- CaGaN in P4/mmm, No. 123: rev-vdW-DF2 mean density of states in a window of roughly ±0.2 eV centred on EF 0.312 states/eV per atom, average vF 6.815 10⁵ m/s
- LaCoIn5 in P4/mmm: AM05 mean density of states in a window of roughly ±0.2 eV centred on EF 0.400 states/eV per atom
- TaTiW2 in Imm2, No. 44, on the lattice of TaW2Mo: LDA mean density of states in a window of roughly ±0.2 eV centred on EF 0.893 states/eV per atom, average vF 4.384 10⁵ m/s
- Ti2NiAu in P4mm, +1.2% biaxial strain in the (100) plane: HSE06 mean density of states in a window of roughly ±0.2 eV centred on EF 0.485 states/eV per atom, average vF 4.262 10⁵ m/s, elastic strain energy 2.684 meV atom⁻¹, average in-plane normal stress (+ tensile, − compressive) 2.355 GPa
- AlLa2Te in P4/mmm, No. 123, on the lattice of La2GaTe: r²SCAN mean density of states in a window of roughly ±0.2 eV centred on EF 0.785 states/eV per atom, average vF 3.375 10⁵ m/s, unscreened plasma energy averaged over polarisation directions 3.111 eV, in-plane Drude plasma frequency 2.815 eV, Drude plasma frequency for light polarized along c 3.631 eV, orientationally averaged ρλ figure of merit 21.80 10⁻¹⁶ Ω m²
- Ge2Te3 in R-3m, No. 166: vdW-DF3-opt1 mean density of states in a window of roughly ±0.2 eV centred on EF 0.595 states/eV per atom
- HfMgPd2 in Fm-3m, No. 225: SCAN+rVV10 mean density of states in a window of roughly ±0.2 eV centred on EF 0.505 states/eV per atom, average vF 6.713 10⁵ m/s
- tantalum diantimonide (TaSb2) in I4/mmm, No. 139, on the lattice of HfSb2: MS1 mean density of states in a window of roughly ±0.2 eV centred on EF 0.522 states/eV per atom
- delta-AuSn in P63/mmc, No. 194, +2% uniaxial strain along [1-100]: PBEsol mean density of states in a window of roughly ±0.2 eV centred on EF 0.333 states/eV per atom, average vF 11.33 10⁵ m/s, elastic strain energy 1.256 meV atom⁻¹, uniaxial stress (tension positive) 0.904 GPa
- Sb3GaAlN5 in R3m: WC mean density of states in a window of roughly ±0.2 eV centred on EF 0.256 states/eV per atom
- HfPt3 in Pm-3m, No. 221, on the lattice of TiPt3: rSCAN mean density of states in a window of roughly ±0.2 eV centred on EF 0.063 states/eV per atom
- GeLaNi in I41md, No. 109: HSE06 mean density of states in a window of roughly ±0.2 eV centred on EF 0.533 states/eV per atom
- F6NaRh in R-3, No. 148: r²SCAN mean density of states in a window of roughly ±0.2 eV centred on EF 0.689 states/eV per atom, spin polarization around the Fermi energy -100 %, maximum spin magnetic moment on a single atom 1.099 Bohr magnetons
- Pd3Se2 in R32, No. 155: LAK mean density of states in a window of roughly ±0.2 eV centred on EF 0.373 states/eV per atom
- CN3RuTa3 in Pm, No. 6: PBEsol mean density of states in a window of roughly ±0.2 eV centred on EF 0.220 states/eV per atom, Voigt–Reuss–Hill shear modulus 179.7 GPa, Young's modulus (Voigt–Reuss–Hill average) 451.3 GPa, Poisson's ratio from the Hill-averaged bulk and shear moduli 0.255, polycrystalline longitudinal elastic wave velocity vl 6.343 km s⁻¹, shear sound speed (polycrystalline) 3.636 km s⁻¹
- AsMgPd2 in Fm-3m, No. 225: r²SCAN mean density of states in a window of roughly ±0.2 eV centred on EF 0.388 states/eV per atom, average vF 5.967 10⁵ m/s
- CuNbPt in P-6m2, No. 187: PBEsol mean density of states in a window of roughly ±0.2 eV centred on EF 0.656 states/eV per atom, average vF 5.116 10⁵ m/s, Voigt–Reuss–Hill shear modulus 85.52 GPa, Young's modulus (Voigt–Reuss–Hill average) 228.4 GPa, elastic constant C11 386.9 GPa, elastic constant C12 214.1 GPa
- Ge2Ru3Sc3Si in P-62m, No. 189: SCAN mean density of states in a window of roughly ±0.2 eV centred on EF 0.246 states/eV per atom
- CGe2Si2 in R3m, No. 160, +2.4% biaxial strain in the (0001) plane: optB88-vdW mean density of states in a window of roughly ±0.2 eV centred on EF 0.097 states/eV per atom
- IrGe2 in Pnnm: HSE06 mean density of states in a window of roughly ±0.2 eV centred on EF 0.283 states/eV per atom, Voigt–Reuss–Hill shear modulus 81.25 GPa, Young's modulus (Voigt–Reuss–Hill average) 208.1 GPa, Poisson's ratio from the Hill-averaged bulk and shear moduli 0.281, polycrystalline longitudinal elastic wave velocity vl 4.919 km s⁻¹, shear sound speed (polycrystalline) 2.717 km s⁻¹
- PdZr8 in I4/mmm, No. 139: LDA mean density of states in a window of roughly ±0.2 eV centred on EF 1.505 states/eV per atom
- Ag3CaGa2 in Cmmm, No. 65, +2% biaxial strain in the (001) plane, other dimensions held: r²SCAN mean density of states in a window of roughly ±0.2 eV centred on EF 0.339 states/eV per atom, average in-plane normal stress (+ tensile, − compressive) 2.929 GPa
- GaNiPdSc in F-43m, No. 216: r²SCAN mean density of states in a window of roughly ±0.2 eV centred on EF 0.528 states/eV per atom, average vF 5.630 10⁵ m/s, Voigt–Reuss–Hill shear modulus 36.97 GPa, Young's modulus (Voigt–Reuss–Hill average) 102.2 GPa, elastic constant C11 172.0 GPa, elastic constant C12 129.9 GPa
- Ru3SiZn2 in Cmmm, No. 65: HSE06 mean density of states in a window of roughly ±0.2 eV centred on EF 0.607 states/eV per atom, Voigt–Reuss–Hill shear modulus 101.5 GPa, Young's modulus (Voigt–Reuss–Hill average) 263.7 GPa, Poisson's ratio from the Hill-averaged bulk and shear moduli 0.299, polycrystalline longitudinal elastic wave velocity vl 6.000 km s⁻¹, shear sound speed (polycrystalline) 3.214 km s⁻¹
- Mg2Pd3Sb in P-3m1, No. 164, +1.2% biaxial strain in the (0001) plane: HSEsol mean density of states in a window of roughly ±0.2 eV centred on EF 0.296 states/eV per atom, average in-plane normal stress (+ tensile, − compressive) 2.578 GPa
- AgAu2Zn in P4/mmm, No. 123, at 8 GPa: PBEsol mean density of states in a window of roughly ±0.2 eV centred on EF 0.263 states/eV per atom, average vF 11.99 10⁵ m/s
- Al4Co in I4/mmm, No. 139, +3.38% shear strain between [110] and [001]: optB88-vdW mean density of states in a window of roughly ±0.2 eV centred on EF 0.423 states/eV per atom
- NbCoMo4 in Cmm2, +2.4% biaxial strain in the (001) plane: rVV10 mean density of states in a window of roughly ±0.2 eV centred on EF 0.781 states/eV per atom
- AlB in R-3m, No. 166: rev-vdW-DF2 mean density of states in a window of roughly ±0.2 eV centred on EF 0.196 states/eV per atom, average vF 12.99 10⁵ m/s
- PdPtTi6 in Pm-3, No. 200: r²SCAN mean density of states in a window of roughly ±0.2 eV centred on EF 1.220 states/eV per atom
- N3NbTaV in Cm, No. 8: HSE12s mean density of states in a window of roughly ±0.2 eV centred on EF 0.040 states/eV per atom
- Cu4InSn in F-43m, No. 216: WC mean density of states in a window of roughly ±0.2 eV centred on EF 0.233 states/eV per atom